Calculations on the band of the torsion of CH3 bonded to C (one mode per cell) at the reacting site after the step O-H* + SiMe3(NEt2) → O-SiMe2(NEt2)* + CH4 on amorphous SiO<sub>2</sub> with a surface OH density of 4.1 nm⁻² (1.5 nm² cell) with GGA-PBEsol (remark: not checked against measurements; one small patch, and a learned potential made the glass; the product may have lower forms; less sure, as it couples to atoms that were held; rough, from few k-points) yield a total in-plane IR intensity per cell (both components added) of 8.6 km/mol.